{"compound": "orthoferrite TbFeO3", "system": "gap: own, wavelength: 365, period: 100, width: 30, height: 150", "method": "Meep, on r2SCAN+U", "wire-grid extinction ratio at 365 nm [dB]": 5.9, "wire-grid transmittance at 365 nm [%]": 84}
{"compound": "Zr2N", "space_group": "P42/mnm, #136", "method": "Meep, on r2SCAN", "wire-grid extinction ratio at 365 nm [dB]": 25.3, "wire-grid transmittance at 365 nm [%]": 65}
{"compound": "TiCrMn", "space_group": "Amm2", "method": "Meep, on r2SCAN", "wire-grid extinction ratio at 365 nm [dB]": 39.5, "wire-grid transmittance at 365 nm [%]": 66}
{"compound": "Fe13Zn3", "space_group": "Pm-3m, #221", "method": "Meep, on r2SCAN", "wire-grid extinction ratio at 365 nm [dB]": 30.4, "wire-grid transmittance at 365 nm [%]": 68}
{"compound": "Na3MoO4", "space_group": "Pmn21, #31", "method": "Meep, on r2SCAN+U with the gap of HSE06", "wire-grid extinction ratio at 365 nm [dB]": 0.8, "wire-grid transmittance at 365 nm [%]": 92}
{"compound": "cubic Ag2O", "space_group": "Pn-3m, #224", "system": "gap: own, wavelength: 365, period: 100, width: 30, height: 150", "method": "Meep, on r2SCAN", "wire-grid extinction ratio at 365 nm [dB]": 26.3, "wire-grid transmittance at 365 nm [%]": 66}
{"compound": "AlGeO3", "space_group": "R-3, #148", "method": "Meep, on r2SCAN with the gap of HSE06", "wire-grid extinction ratio at 365 nm [dB]": 0.7, "wire-grid transmittance at 365 nm [%]": 94}
{"compound": "Cs6Ni5F16", "space_group": "Cmce", "method": "Meep, on r2SCAN with the gap of HSE06", "wire-grid extinction ratio at 365 nm [dB]": 0.0, "wire-grid transmittance at 365 nm [%]": 97}
{"compound": "pyrite-type NiSe2", "method": "Meep, on r2SCAN with the gap of HSE06", "wire-grid extinction ratio at 365 nm [dB]": 29.9, "wire-grid transmittance at 365 nm [%]": 65}
{"compound": "Pd2GaTe", "space_group": "P21/c, #14", "system": "gap: HSE06, wavelength: 365, period: 100, width: 30, height: 150", "method": "an index that was given by hand", "remark": "with an index that was given by hand", "wire-grid extinction ratio at 365 nm [dB]": 25.9, "wire-grid transmittance at 365 nm [%]": 66, "film's refractive index n at 365 nm": 2.05, "film's extinction coefficient k at 365 nm": 2.68}
{"compound": "Ti2WPd", "space_group": "P4/mmm", "method": "Meep, on r2SCAN", "wire-grid extinction ratio at 365 nm [dB]": 35.3, "wire-grid transmittance at 365 nm [%]": 64}
{"compound": "ScCu6Si2", "space_group": "P4/mmm, #123", "method": "Meep, on r2SCAN", "wire-grid extinction ratio at 365 nm [dB]": 26.4, "wire-grid transmittance at 365 nm [%]": 67}
{"compound": "Re2N", "space_group": "P63/mmc, #194", "system": "gap: HSE06, wavelength: 365, period: 100, width: 30, height: 150", "method": "an index that was given by hand", "remark": "with an index that was given by hand", "wire-grid extinction ratio at 365 nm [dB]": 43.9, "wire-grid transmittance at 365 nm [%]": 62, "film's refractive index n at 365 nm": 3.52, "film's extinction coefficient k at 365 nm": 2.72}
{"compound": "Zr3Bi", "space_group": "I-4, #82", "method": "Meep, on r2SCAN", "wire-grid extinction ratio at 365 nm [dB]": 26.9, "wire-grid transmittance at 365 nm [%]": 65}
{"compound": "UNiGe", "space_group": "Pnma, #62", "method": "Meep, on r2SCAN", "wire-grid extinction ratio at 365 nm [dB]": 30.8, "wire-grid transmittance at 365 nm [%]": 65}
{"compound": "Pr4Co2Sn5", "space_group": "C2/m, #12", "system": "gap: HSE06, wavelength: 365, period: 100, width: 30, height: 150", "method": "Meep, on r2SCAN", "wire-grid extinction ratio at 365 nm [dB]": 30.2, "wire-grid transmittance at 365 nm [%]": 65}